DFT results

formula; symmetry; case; method; remark; migration barrier for diffusion along [010] (without zero-point energy) [eV]; migration barrier for diffusion along [010] (with zero-point energy from r2SCAN) [eV]
RhSi; Pnma; S_i diffusion, via a kick-out step in which S replaces a lattice Si atom; RPBE on rescaled r2SCAN geometries; not checked against measurements; 1.12; 1.08